DFT results

In₂SbPS₆ (Pmn2₁); PBEsol+D3; hole eff. mass (directional harmonic avg.) 1.074 m₀
V₂Hg₂O₇ (C2/m); GGA-PBEsol; hole eff. mass (directional harmonic avg.) 1.573 m₀
Bi₂CaO₆ (P-31m); GGA-PBEsol (remark: doubtful); hole eff. mass (directional harmonic avg.) 3.525 m₀
AlNa₂F₅ (P4/mmm); WC (remark: doubtful); hole eff. mass (directional harmonic avg.) 3.390 m₀
Ti₃PbBaO₈ (Cm); r2SCAN meta-GGA; hole eff. mass (directional harmonic avg.) 1.591 m₀; maximum phonon frequency at Γ (simulation cell) 694.7 cm-1
half-Heusler IrTiAs; OFR2; hole eff. mass (directional harmonic avg.) 0.404 m₀
GaLaOS₂ (Pca2₁); DFT-LDA; hole eff. mass (directional harmonic avg.) 0.630 m₀
NaN3 (I4/mcm); vdW-DF-cx; hole eff. mass (directional harmonic avg.) 1.528 m₀; Hill-averaged shear modulus GH 17.89 GPa; modulus of elasticity (Hill average) 45.13 GPa; elastic constant C11 68.19 GPa; elastic constant C12 43.95 GPa
Zn₃Cd₂Se₂Te₃ (R3m); r2SCAN meta-GGA; hole eff. mass (directional harmonic avg.) 0.298 m₀
TaLaSe₄ (Cmc2₁); r2SCAN meta-GGA (remark: doubtful); hole eff. mass (directional harmonic avg.) 0.793 m₀
AgCaCl₃ (P-31m); GGA-PBEsol (remark: doubtful); hole eff. mass (directional harmonic avg.) 1.262 m₀
Na3Ag2AuC6 (C2/m); mBJ; hole eff. mass (directional harmonic avg.) 1.039 m₀
AlAuSeS (Pma2); r2SCAN+rVV10+SOC; hole eff. mass (directional harmonic avg.) 0.313 m₀; AuAlS₂–AuAlSe₂ mixing energy (Pccm endmembers as reference) 1.815 meV/atom
Ga5AlP2As4 (R3); GAM; hole eff. mass (directional harmonic avg.) 0.169 m₀; Hill-averaged shear modulus GH 44.36 GPa; modulus of elasticity (Hill average) 107.3 GPa; elastic constant C11 126.4 GPa; elastic constant C12 35.89 GPa
Na2LiNbS4 (P-42m); GGA-PBEsol (remark: doubtful); hole eff. mass (directional harmonic avg.) 3.495 m₀
TlCaO₆Cl (P312); r2SCAN meta-GGA (remark: doubtful); hole eff. mass (directional harmonic avg.) 4.834 m₀
K2LiOCl (P4/mmm); DFT-LDA; hole eff. mass (directional harmonic avg.) 1.736 m₀
Sr3Zn2O5 (Immm); HSE06 hybrid DFT (remark: doubtful); hole eff. mass (directional harmonic avg.) 1.774 m₀
ordered Mg₀.₂Zn₀.₈O (I4/m); N12; hole eff. mass (directional harmonic avg.) 0.999 m₀
Ag₄S₃O₃ (P1); r2SCAN meta-GGA (remark: doubtful: the gap is so narrow that the bands may be inverted); hole eff. mass (directional harmonic avg.) 1.785 m₀
Li2BaSiS4 (I-42m); GGA-PBEsol; hole eff. mass (directional harmonic avg.) 0.865 m₀; Hill-averaged shear modulus GH 23.19 GPa; modulus of elasticity (Hill average) 59.36 GPa; elastic constant C11 80.40 GPa; elastic constant C12 35.25 GPa
TaLi₃S₄ (P-43m); rMGGAC; hole eff. mass (directional harmonic avg.) 2.186 m₀
AlGa₂AsSe₃ (Cm); GGA-PBEsol; hole eff. mass (directional harmonic avg.) 0.677 m₀; Hill-averaged shear modulus GH 25.24 GPa; modulus of elasticity (Hill average) 62.76 GPa; ν (Hill average) 0.243; longitudinal acoustic velocity (polycrystalline average) 3.970 km/s; polycrystalline shear wave velocity 2.313 km/s
FrBiCl6 (R-3); GGA-PBEsol (remark: doubtful); hole eff. mass (directional harmonic avg.) 3.065 m₀